{"compound": "alpha-WSi2(001) slab", "system": "7.8 Å film", "method": "r2SCAN+SOC", "remark": "doubtful: it includes the strain energy of another functional's geometry", "surface energy [J/m2]": 2.62}
{"compound": "ordered Sc0.5In0.5N(100) slab", "space_group": "#12", "system": "9.7 Å film", "method": "PBE", "remark": "doubtful: it includes the strain energy of another functional's geometry", "surface energy [J/m2]": 1.98}
{"compound": "alpha-Fe(111) slab", "system": "4.8 Å film", "expt.": "Fe (Im-3m): mean surface energy = 2 J/m² (rounded value)", "method": "MACE-MPA-0 (machine-learned potential)", "surface energy [J/m2]": 2.68}
{"compound": "ordered CdS0.5Se0.5(11-20) slab", "space_group": "#166", "system": "5.9 Å film", "method": "PET-OMat-S (machine-learned potential)", "surface energy [J/m2]": 0.58}
{"compound": "TaAg3", "space_group": "Pm-3m", "system": "(111) surface, 9.6 Å film", "method": "SevenNet-l3i5 (machine-learned potential)", "surface energy [J/m2]": 0.88}
{"compound": "VRuO4(010) slab", "space_group": "#14", "system": "7.1 Å film", "method": "LDA", "surface energy [J/m2]": 1.58}
{"compound": "ZrTiCS(11-20) slab", "space_group": "#160", "system": "6.7 Å film", "method": "RPBE", "remark": "doubtful: it includes the strain energy of another functional's geometry", "surface energy [J/m2]": 1.74}
{"compound": "Sc4AlGaN6(010) slab", "space_group": "#12", "system": "4.6 Å film", "method": "PBE", "remark": "doubtful: it includes the strain energy of another functional's geometry", "surface energy [J/m2]": 2.83}
{"compound": "L12 AlCu3(111) slab", "system": "4.3 Å film", "method": "PBE", "surface energy [J/m2]": 1.23}
{"compound": "C54 TiSi2(001) slab", "system": "4.3 Å film", "method": "LDA", "remark": "doubtful: it includes the strain energy of another functional's geometry", "surface energy [J/m2]": 2.12}
{"compound": "MnP-type CoAs(010) slab", "system": "5.2 Å film", "method": "r2SCAN+rVV10", "remark": "doubtful: it includes the strain energy of another functional's geometry", "surface energy [J/m2]": 1.56}
{"compound": "ZnSnO3(001) slab", "space_group": "#12", "system": "15.3 Å film", "method": "PBE", "surface energy [J/m2]": 0.77}